Calculated properties

When Pb substituting for Ge (next to 4 Ge) in Ge3Si [Cmcm] (1 in 24) is calculated with GFN1-xTB (tight binding), the calculated energy gap between occupied and unoccupied states is 0.000 eV.